Calculated properties

When an O atom (neighbours Ga at 1.89 Å (which has 4 O), Ga at 1.90 Å (4 O), In at 2.15 Å (5 O)) in low-density a-InGaZnO4 (ρ = 4.75 g/cm³) (defect-free, quenched sample 2, 1 eV broadening, energy scale calibrated to ZnO's measured peak) is calculated with LAK with a full core hole on r2SCAN geometries (remark: not checked against measurements; a learned potential made the glass), the peak cross-section of the O K-edge absorption (1st of 3 peaks) is 1.10 Mb, the peak cross-section of the O K-edge absorption (2nd of 3 peaks) is 0.97 Mb and the peak cross-section of the O K-edge absorption (3rd of 3 peaks) is 0.75 Mb.